Calculated properties

| crystal | system | method | remark | E_ads of the reactant (negative if bound) [eV] | ΔE (separated reactants → product) [eV] |
|---|---|---|---|---|---|
| Si(100)-2×1 with the dangling bond of every dimer atom saturated by one F | etch step F2(g) → F (on a further Si and a further Si) + F (on the site's neighbour Si), with the surface's Si-Si parted (the first reaction of F2 near the C-Si back bond of (*Si)2(*SiF)CF; C in place of the reacting Si atom), 1.18 nm² surface cell | rev-vdW-DF2//r2SCAN+rVV10 | not checked against measurements | -0.10 | -5.82 |